{"compound": "second intermediate in the aqueous cleavage of the Si-Si bond of SiF3-SiH2PH2 (a cluster model of phosphorus-doped silicon) by F⁻", "system": "3 further explicit waters, etchant at 1 mol/L, associative path; at this point: adduct", "method": "B3LYP-D4/C-PCM", "Si-Si distance (bond to the leaving group) [Å]": 2.391, "Si-O distance (new bond) [Å]": 2.012, "angle between the new bond and the bond to the leaving group [degrees]": 90}
{"compound": "first intermediate in the aqueous cleavage of the Si-Si bond of SiF3-Si(SiH3)2GeH3 (a cluster model of SiGe) by HF2⁻", "system": "3 further explicit waters, etchant at 1 mol/L, associative path; at this point: adduct", "method": "B3LYP-D4/C-PCM", "Si-Si distance (bond to the leaving group) [Å]": 2.346}
{"compound": "initial transition state for cleaving the Si-Si bond of Si(OH)3-SiH2SiH3 (cluster model of Si) with aqueous F⁻", "system": "3 further explicit waters, etchant at 1 mol/L, associative path; at this point: Si-F forms", "method": "B3LYP-D4/C-PCM", "Si-Si distance (bond to the leaving group) [Å]": 2.336, "magnitude of the imaginary frequency [cm-1]": 132, "Si-F distance (forming bond) [Å]": 2.204, "angle between the forming bond and the bond to the leaving group [degrees]": 76}
{"compound": "transition state in the aqueous cleavage of the Si-Si bond of SiH2(OH)-SiH3 (a cluster model of silicon) by acid hydrolysis with H3O⁺", "system": "3 further explicit waters, etchant at 1 mol/L, direct path with no adduct; at this point: Si-O forms, Si-Si breaks and 3 H transfers", "method": "B3LYP-D4/C-PCM", "Si-Si distance (bond to the leaving group) [Å]": 3.251, "magnitude of the imaginary frequency [cm-1]": 108, "Si-O distance (forming bond) [Å]": 1.695, "angle between the forming bond and the bond to the leaving group [degrees]": 177}
{"compound": "first intermediate in the aqueous cleavage of the Si-Si bond of Si(NH2)3-SiH3 (a cluster model of silicon-rich nitride) by OH⁻", "system": "3 further explicit waters, etchant at 1 mol/L, associative path; at this point: adduct", "method": "B3LYP-D4/C-PCM", "Si-Si distance (bond to the leaving group) [Å]": 2.536, "Si-O distance (new bond) [Å]": 1.804, "angle between the new bond and the bond to the leaving group [degrees]": 176}
{"compound": "the first intermediate in the aqueous cleavage of the Si-Si bond of Si(OH)3-SiH2PH2 (a cluster model of phosphorus-doped silicon) by OH⁻", "system": "3 further explicit waters, etchant at 1 mol/L, associative path; at this point: adduct", "method": "B3LYP-D4/C-PCM", "Si-Si distance (bond to the leaving group) [Å]": 2.366}
{"compound": "intermediate in the aqueous oxidation of the Si-Si bond of SiH2F-SiH3 (a cluster model of silicon) by peracetic acid with HF", "system": "3 further explicit waters, etchant at 1 mol/L, its parts already together, multistep oxidation; at this point: adduct", "method": "B3LYP-D4/C-PCM", "Si-Si distance (bond to the leaving group) [Å]": 2.366, "Si-O distance (new bond) [Å]": 1.971, "angle between the new bond and the bond to the leaving group [degrees]": 82}
{"compound": "second transition state in the aqueous oxidation of the Si-Si bond of Si(OH)3-SiH2CH3 (a cluster model of carbon-doped silicon) by peracetic acid", "system": "3 further explicit waters, etchant at 1 mol/L, multistep oxidation; at this point: H transfer", "method": "B3LYP-D4/C-PCM", "Si-Si distance (bond to the leaving group) [Å]": 2.374, "magnitude of the imaginary frequency [cm-1]": 475}
{"compound": "third transition state in the aqueous oxidation of the Si-Si bond of SiF3-SiH3 (a cluster model of silicon) by H2O2 with F⁻", "system": "3 further explicit waters, etchant at 1 mol/L, its parts already together, multistep oxidation; at this point: Si-O forms, Si-Si breaks, O-O breaks and H transfer", "method": "B3LYP-D4/C-PCM", "Si-Si distance (bond to the leaving group) [Å]": 2.451, "magnitude of the imaginary frequency [cm-1]": 454}
{"compound": "first intermediate in the aqueous oxidation of the Si-Si bond of Si(OH)3-SiH2BH3⁻ (a cluster model of boron-doped silicon) by peracetic acid", "system": "3 further explicit waters, etchant at 1 mol/L, multistep oxidation; at this point: adduct", "method": "B3LYP-D4/C-PCM", "Si-Si distance (bond to the leaving group) [Å]": 2.379}
{"compound": "the second transition state in the aqueous cleavage of the Si-Si bond of SiH(OH)2-SiH3 (a cluster model of silicon) by F⁻ with NH4⁺", "system": "3 further explicit waters, etchant at 1 mol/L, its parts already together, associative path; at this point: Si-Si breaks", "method": "B3LYP-D4/C-PCM", "Si-Si distance (bond to the leaving group) [Å]": 3.163, "magnitude of the imaginary frequency [cm-1]": 130}